Calculated properties

We ran rVV10 on SnSO (space group P21212) and found that its lowest zone-center optical phonon frequency (negative if imaginary) is 47.98 1/cm. We ran SevenNet-0 (machine-learned potential) on triclinic CuF6Ge (space group P-1) and found that its lowest zone-center optical phonon frequency (negative if imaginary) is 79.63 1/cm. When orthorhombic CZr3 (space group Immm) is calculated with SevenNet-0 (machine-learned potential), the lowest zone-center optical phonon frequency (negative if imaginary) is 117.1 1/cm. We ran DFT-r2SCAN on Li2Ga2Se3Te (space group C2) (-2% biaxial strain in the (010) plane) and found that its lowest zone-center optical phonon frequency (negative if imaginary) is 67.73 1/cm, its relative permittivity εr (electronic contribution, averaged over directions) is 5.736 and its zero-frequency electronic refractive index (directional average) is 2.395. When LuOsSi3 (space group I4mm) (on the lattice of LaOsSi3) is calculated with DFT-r2SCAN, the lowest zone-center optical phonon frequency (negative if imaginary) is 55.05 1/cm. We ran DFT-PBEsol on c-boron nitride (uniaxial strain ∥ [001]: +2.4%) and found that its lowest zone-center optical phonon frequency (negative if imaginary) is 1019 1/cm, its directionally averaged lattice thermal conductivity κL at 300 K is 820.8 W/m-K, its phonon thermal conductivity perpendicular to the c-axis at 300 K is 824.4 W/m-K, its c-axis component of the lattice thermal conductivity tensor at 300 K is 813.8 W/m-K and its directionally averaged lattice thermal conductivity at 300 K without isotope scattering is 1738 W/m-K. Experiment gives unstrained BN (cubic, F-43m) a thermal conductivity of 6 W/(cm K), or 600 W/(m K) (300 K). We ran DFT-PBEsol on orthorhombic CoNiRuW (space group Pmmm) (+2% (001) biaxial strain) and found that its lowest zone-center optical phonon frequency (negative if imaginary) is 104.5 1/cm. When orthorhombic GaIn3P3Sb (space group Pmm2) is calculated with DFT-HSE06, the lowest zone-center optical phonon frequency (negative if imaginary) is 47.05 1/cm.